| Compound | Space group | Functional | Result |
|---|---|---|---|
| Al2 Cu3 Pd1 Zr2 | P3m1, trigonal | DFT (r2SCAN) | partial DOS of Zr 4d states at EF per eV and Zr atom 0.67; partial DOS of Pd 4d states at EF per eV and Pd atom 0.14; partial DOS of Cu 3d states at EF per eV and Cu atom 0.095; partial DOS of Al 3p states at EF per eV and Al atom 0.27 |
| As1 Hf2 P1 | R3m, rhombohedral | DFT (r2SCAN) | partial DOS of Hf 5d states at EF per eV and Hf atom 0.20; partial DOS of As 4s states at EF per eV and As atom 0.002; partial DOS of As 4p states at EF per eV and As atom 0.015; partial DOS of P 3p states at EF per eV and P atom 0.012 |